First-principles data

the reaction Rh(CH3C(O)CHC(CH2)O)* → Rh* + CH3C(O)CHC(CH2)O* on Rh(211) by rev-vdW-DF2 (remark: this method puts whole depositions too far uphill) -> reaction energy relative to isolated adsorbed species, without coadsorbate interactions 0.36 eV
orthorhombic Mo2NiB2, r2SCAN structure, axes a < b < c by HSE06 hybrid DFT -> ballistic conductance per unit area across the (001) plane 0.405 ×10¹⁵ S/m², ballistic conductance per unit area across the (100) plane 0.423 ×10¹⁵ S/m², ballistic conductance per unit area across the (010) plane 0.408 ×10¹⁵ S/m², ballistic conductance per unit area across the (110) plane 0.426 ×10¹⁵ S/m², ballistic conductance per unit area across the (101) plane 0.417 ×10¹⁵ S/m², ballistic conductance per unit area across the (011) plane 0.407 ×10¹⁵ S/m²
Ag3/Co(0001), lowest flat-lying form by RPBE -> shortest Ag-Ag bond length in the cluster 2.92 angstrom, shortest interatomic distance to Co in the surface 2.63 angstrom, total Bader charge of the cluster -0.08 e, μ_spin(cluster), Hirshfeld 0.0 μ_B, adhesion energy relative to the free cluster frozen in its supported geometry (positive = bound) 3.92 eV
gas-phase reaction Si(CH3)3(NHSi(CH3)3) + C6H5OH → Si(CH3)3(OC6H5) + Si(CH3)3(NH2), second reactant: a molecular model of a phenolic hydroxyl; surface modeled: an oxidised carbon mask, or a resist by ωB97M-V//ωB97X-D3(BJ) -> transmission coefficient κ (Eckart tunneling, highest TS, 100 °C) 1, transmission coefficient κ (Eckart tunneling, highest TS, 200 °C) 1, transmission coefficient κ (Eckart tunneling, highest TS, 300 °C) 1, transmission coefficient κ (Eckart tunneling, highest TS, 400 °C) 1
amorphous gallium zinc oxide (2:1 Ga:Zn) with one O replaced by F, at an O site originally bonded to Ga at 1.85 Å, Ga at 1.92 Å, Zn at 2.20 Å, Zn at 2.24 Å by HSE06 hybrid DFT (remark: a learned potential made the glass; not checked against measurements; one site in one model; may include the glass's own relaxation; includes a lasting rearrangement of the glass) -> (1+/1−) transition level below the conduction band -0.68 eV
wz-Al0.83Sc0.17N with a cation-site Y concentration of 12.5%, stress-free, one quasi-random Al34Sc8Y6N48 cell, uniform polarization reversal through the layered hexagonal structure by DFT (PBEsol) (remark: not checked against measurements) -> barrier height for polarization switching 104.7 meV per formula unit, ΔE(reversed − initial), same dopant site occupancy -0.7 meV per formula unit
clean (110) surface of InP, etch step *In + *PH2 + HCl(g) → *In-Cl + PH3(g) (HCl turning PH2 into PH3; once the site has reacted with 2 HCl), 1.47 nm² cell by r2SCAN+rVV10 (remark: the reference surface relaxed to a lower form) -> Bader charge on the reacting P atom in the transition state 0.83 e, Bader charge on the reacting Cl atom in the transition state -0.52 e, Bader charge on the reacting H atom in the transition state 0.30 e
Zr in place of Nb at the 180° domain wall on (11-20) in R3c LiNbO3, the Y wall, charge -1, defect at (0.5, 0.5, 0.5) of the non-polar parent's rhombohedral cell, one defect per 82 Å² of wall by LDA on r2SCAN+rVV10 geometries (remark: not checked against measurements) -> activation energy for motion of an equal area of pristine domain wall 0.141 eV